Relaxed structures from a DFT study of Sc on Mg's site next to Sc on Mg's site in MgO (Fm-3m)

They can include metastable forms, forms that only their symmetry keeps from distorting, and reference structures, such as a clean host or a free molecule. Many lattices were held, and may come from another functional. Learned potentials proposed many of the starting structures, and made any amorphous part.

A supercell with the defect (78 Mg, 80 O and 2 Sc atoms, charge +1, net moment 1 μB), relaxed in HSE06:
160
Lattice="4.2038 8.4076 -8.4076 8.4076 8.4076 4.2038 8.4076 -8.4076 4.2038" pbc="T T T"
O 8.414 4.204 -6.301
O 6.294 6.294 -6.298
Mg 8.438 6.305 -6.285
Mg 6.304 8.44 -6.287
Mg 4.162 6.347 -6.249
Mg 12.582 0.045 -4.204
O 8.402 2.107 -4.203
Mg 10.502 2.111 -4.203
O 12.608 2.11 -4.204
O 2.104 4.205 -4.207
Mg 4.201 4.203 -4.184
O 6.305 4.203 -4.199
Mg 8.416 4.202 -4.193
O 10.509 4.206 -4.202
O 4.202 6.306 -4.2
Mg 6.305 6.307 -4.186
O 8.405 6.305 -4.205
Mg 10.514 6.304 -4.2
O 6.304 8.405 -4.206
Mg 8.407 8.407 -4.202
O 10.508 8.405 -4.205
O 8.406 10.508 -4.207
Mg 10.494 10.494 -4.206
O 10.483 12.616 -4.205
O 12.525 14.802 -4.206
Mg 6.308 0.001 -2.1
O 8.404 0.002 -2.1
Mg 10.497 0.011 -2.101
O 12.611 0.007 -2.098
O 2.103 2.107 -2.104
Mg 4.205 2.106 -2.1
O 6.304 2.101 -2.099
Mg 8.406 2.102 -2.102
O 10.508 2.105 -2.101
Mg 12.609 2.111 -2.1
O 14.712 2.106 -2.101
O 4.204 4.204 -2.101
Mg 6.306 4.203 -2.099
O 8.408 4.205 -2.101
Mg 10.513 4.204 -2.105
O 12.612 4.205 -2.102
Mg 14.713 4.206 -2.104
O 6.306 6.305 -2.103
Mg 8.408 6.308 -2.105
O 10.509 6.305 -2.103
Mg 12.614 6.303 -2.104
O 14.712 6.305 -2.102
Mg 6.308 8.407 -2.103
O 8.409 8.408 -2.105
Mg 10.509 8.405 -2.105
O 12.611 8.402 -2.101
Mg 14.715 8.399 -2.099
Mg 8.405 10.508 -2.105
O 10.516 10.515 -2.106
Mg 12.611 10.477 -2.084
O 14.712 10.503 -2.097
Mg 10.477 12.612 -2.084
O 12.623 12.623 -2.095
Mg 14.754 12.57 -2.046
Mg 6.32 -2.103 0.002
O 8.407 -2.103 0
Mg 10.498 -2.1 0.01
O 2.096 0.027 0
Mg 4.219 0.015 0.001
O 6.307 0.002 0.002
Mg 8.406 -0.003 -0.003
O 10.509 -0.001 -0.002
Mg 12.609 0.009 0.01
Mg 2.101 2.119 0
O 4.205 2.104 0.001
Mg 6.307 2.103 -0.003
O 8.409 2.105 0.002
Mg 10.512 2.093 -0.011
O 12.612 2.103 0.001
Mg 14.714 2.105 0.002
Mg 4.199 4.206 -0.004
O 6.308 4.205 0.002
Mg 8.408 4.203 -0.02
O 10.512 4.203 -0.005
Mg 12.623 4.202 -0.011
O 14.714 4.205 -0.001
Mg 16.801 4.204 -0.003
Mg 6.297 6.308 -0.012
O 8.408 6.307 -0.006
Mg 10.512 6.306 -0.02
O 12.61 6.304 0.002
Mg 14.716 6.307 -0.004
O 16.808 6.31 -0.001
Mg 18.87 6.336 -0.002
Mg 8.407 8.417 -0.013
O 10.51 8.407 0
Mg 12.613 8.404 0.001
O 14.709 8.407 0.004
Mg 16.806 8.416 0.001
O 18.898 8.427 0
Mg 10.509 10.514 -0.002
O 12.611 10.51 0
Mg 14.714 10.5 0.012
Mg 10.551 4.162 2.045
Mg 8.365 6.347 2.045
Mg 6.313 -4.206 2.107
O 8.409 -4.203 2.101
Mg 10.507 -4.201 2.103
O 6.309 -2.103 2.104
Mg 8.408 -2.105 2.104
O 10.509 -2.104 2.101
Mg 12.609 -2.101 2.105
O 4.199 -0.005 2.1
Mg 6.308 -0.003 2.102
O 8.408 -0.005 2.1
Mg 10.512 -0.01 2.099
O 12.613 -0.003 2.1
Mg 4.201 2.105 2.101
O 6.311 2.107 2.105
Mg 8.408 2.068 2.082
O 10.511 2.095 2.097
Mg 12.624 2.091 2.099
O 14.717 2.099 2.099
Mg 6.274 4.204 2.08
O 8.42 4.217 2.093
O 12.619 4.203 2.098
Mg 14.72 4.2 2.098
O 16.812 4.204 2.101
O 6.299 6.306 2.096
O 10.5 6.294 2.093
Mg 12.644 6.306 2.083
O 14.716 6.306 2.102
Mg 16.808 6.309 2.104
O 18.91 6.306 2.105
O 8.408 8.415 2.097
Mg 10.511 8.442 2.083
O 12.605 8.402 2.106
Mg 8.407 -4.201 4.204
O 10.509 -4.203 4.203
O 8.408 -2.104 4.204
Mg 10.51 -2.105 4.203
O 12.611 -2.104 4.202
Mg 8.408 -0.018 4.203
O 10.513 -0.009 4.203
Mg 12.62 -0.01 4.202
O 14.719 -0.005 4.202
O 8.414 2.075 4.203
Mg 10.54 2.054 4.203
O 12.631 2.082 4.204
Mg 14.723 2.093 4.202
O 16.82 2.103 4.2
O 10.597 4.117 4.205
Sc 8.447 4.243 4.203
Mg 12.658 4.174 4.204
O 14.721 4.2 4.204
Mg 16.813 4.202 4.207
Sc 10.47 6.266 4.202
O 12.637 6.301 4.204
O 12.608 -4.203 6.303
Mg 12.603 -2.1 6.3
O 12.609 -0.002 6.306
Mg 14.704 0.011 6.302
Mg 12.621 2.092 6.308
O 14.715 2.103 6.305
Mg 16.813 2.11 6.302
